| Compound | Symmetry | Case | Functional | Remark | Result |
|---|---|---|---|---|---|
| Ba₂CdN₂ | I4/mmm, No. 139 | +1% uniaxial strain along [110] | WC | - | theoretical smallest direct gap 0.400 eV |
| MgVSbO6 | Cm | - | DFT-PBEsol | - | formation energy -2.08 eV per atom |
| RuNiAl2 | P4/mmm | - | hybrid DFT (HSE06) | doubtful: it includes the strain energy of another functional's geometry | formation energy -0.91 eV per atom |
| Sc3Ru2Ga | P4/mmm | - | MACE-MPA-0 (machine-learned potential) | without LO-TO splitting | highest zone-center phonon 277 cm⁻¹ |
| Ag₂CoSiTe₄ | I4̄, No. 82 | - | PET-OMat-S (machine-learned potential) | not the ground state | elastic constant C44 17.92 GPa; Poisson's ratio (Hill average) 0.367; longitudinal speed of sound in a polycrystal 3.299 km/s; transverse speed of sound in a polycrystal 1.514 km/s; elastic Debye temperature 164.1 K |
| Zn4InPbSi2As8 | Amm2 | - | SevenNet-l3i5 (machine-learned potential) | - | volume 24.6 Å³ per atom |
| Cu₆NbTe₈V | P4̄m2, No. 115 | - | MACE-MPA-0 (machine-learned potential) | - | elastic constant C44 21.24 GPa; Poisson's ratio (Hill average) 0.213; longitudinal speed of sound in a polycrystal 3.076 km/s; transverse speed of sound in a polycrystal 1.857 km/s; elastic Debye temperature 203.6 K |
| GaIn₂S | Cmcm, No. 63 | - | DFT (r2SCAN) | - | lattice constant a 4.143 Å; lattice constant b 21.48 Å; lattice constant c 4.040 Å; density 6.122 g/cm³; mean distance to the nearest neighbour 2.745 Å; shortest distance from S to its first shell of neighbours 2.651 Å |